Calculated properties

Formula; Space group; System; Theory; Remark; ΔE_sub [eV]
AuHf4GeN2; P-6m2, hexagonal; substitutional As impurity at the Au site (AsAu), substituted fraction x = 1/4; PET-OMAD-S (machine-learned potential); -; -0.23
Sn2La6NO; Fm-3m, cubic; substitutional Ga impurity at the Sn site (GaSn), substituted fraction x = 1/8; DFT (PBEsol); doubtful; 0.95
Zn6BaSi2; P4/mmm, tetragonal; substitutional Hg impurity at the Zn site (HgZn) (12-fold site), substituted fraction x = 1/24; hybrid DFT (HSE06); -; -0.11
SnZr4Se5Te5; P3m1, trigonal; substitutional Sb impurity at the Te site (SbTe) (site 5 of 5), substituted fraction x = 1/15; r²SCAN+D3(BJ); -; 1.72
powellite (calcium molybdate); -; substitutional Ir impurity at the Ca site (IrCa), substituted fraction x = 1/8; r²SCAN+rVV10; -; 10.49
TiCoSi; P-62m; Li substituting for Co, 1 in 9; DFT (LDA); doubtful: it includes the strain energy of another functional's geometry; 1.36
indium antimonide-IV; Cmcm, orthorhombic; substitutional Sn impurity at the Sb site (SnSb) (6-fold site), substituted fraction x = 1/12; DFT (r2SCAN); doubtful: this method may have relaxed the cell to another structure than the given one; 0.42
ordered InP0.5As0.375Sb0.125; Cm, monoclinic; substitutional Cd impurity at the In site (CdIn) (site 7 of 8), substituted fraction x = 1/16; TM; doubtful: it includes the strain energy of another functional's geometry; 0.62
ordered GaP0.25As0.75; Pm, monoclinic; substitutional Te impurity at the As site (TeAs) (site 5 of 6), substituted fraction x = 1/12; DFT (PBEsol); doubtful; 1.02
AuNb3; Pm-3n, cubic; substitutional Ir impurity at the Nb site (IrNb), substituted fraction x = 1/24; DFT (r2SCAN); -; -0.66
NbW6Mo; Cmmm; Hf substituting for W (site 2 of 3), 1 in 24; DFT (PBEsol); -; 0.02
spinel nickel germanate; -; substitutional Cr impurity at the Ni site (CrNi), substituted fraction x = 1/8; DFT (PBEsol); -; -1.95
Nb3WMo4; P4/mmm; V substituting for W, 1 in 4; hybrid DFT (HSE06); -; 0.01
TiBi2O5; Cmc21, orthorhombic; substitutional P impurity at the O site (PO) (1-fold site), substituted fraction x = 1/20; hybrid DFT (HSE06); -; 5.49
TaSSe; -; As substituting for S in a sheet, 1 in 12; MACE-MPA-0 (machine-learned potential); -; 1.72
InPd2Yb2; P4/mbm, tetragonal; substitutional Pb impurity at the In site (PbIn), substituted fraction x = 1/6; PET-OMat-S (machine-learned potential); doubtful: it relaxed to a cell whose proportions differ from the given one's by over 8%; 0.28
Rb2ZnPo2; Ibam, #72; B incorporated on the Zn sublattice, site fraction 1/6; hybrid DFT (HSE06); doubtful: it includes the strain energy of another functional's geometry; 4.05
GaRu2Y5; Fmmm, orthorhombic; substitutional Cd impurity at the Ga site (CdGa), substituted fraction x = 1/4; DFT (PBEsol); -; 0.46
Sc2PBi; R-3m, rhombohedral; substitutional La impurity at the Sc site (LaSc), substituted fraction x = 1/14; optB88-vdW; doubtful: it includes the strain energy of another functional's geometry; 0.19
CaAu2Al; P63/mmc; Hf substituting for Ca, 1 in 8; DFT (PBEsol); -; 0.61
L12 InPt3; -; substitutional Rh impurity at the In site (RhIn), substituted fraction x = 1/8; DFT (PBEsol); doubtful; 2.08
Cu2SO5; C2/m; F substituting for O (site 3 of 4), 1 in 20; SevenNet-l3i5 (machine-learned potential); -; -0.63
4H-zinc sulphide; -; substitutional As impurity at the Zn site (AsZn) (site 2 of 2), substituted fraction x = 1/16; DFT (PBEsol); -; 3.76
Nb4Ba5O15; P-3m1, trigonal; substitutional Sc impurity at the Nb site (ScNb) (3-fold site), substituted fraction x = 1/4; DFT (r2SCAN); -; 3.71
FeHf4P; P4/mcc, tetragonal; substitutional As impurity at the P site (AsP), substituted fraction x = 1/4; DFT (r2SCAN); -; 0.43
CaPdRuGe2; I-4m2; Cu substituting for Pd, 1 in 5; r²SCAN+rVV10+SOC; -; 1.25
V7Ti; R-3m, rhombohedral; substitutional Ta impurity at the Ti site (Ta_Ti), substituted fraction x = 1/4; DFT (PBEsol); -; -0.06
α-tin; -; substitutional Mg (MgSn), substituted fraction x = 1/32; BEEF-vdW; -; 0.65
SnNiCoZr; F-43m, cubic; substitutional Ir impurity at the Co site (IrCo), substituted fraction x = 1/8; r²SCAN+rVV10; doubtful: a missing or small moment may come from starting with too little spin, or none; -0.72
chalcopyrite copper aluminum disulfide; -; substitutional Sn impurity at the Cu site (SnCu), substituted fraction x = 1/10; r²SCAN+D3(BJ)-ATM; -; 3.55
AlNb4SiC2; P-6m2, hexagonal; substitutional As impurity at the Si site (AsSi), substituted fraction x = 1/4; hybrid DFT (HSE06); -; -0.33
L21 AlNi2V; -; substitutional Hg impurity at the Al site (Hg_Al), substituted fraction x = 1/8; MACE-MPA-0 (machine-learned potential); -; 2.02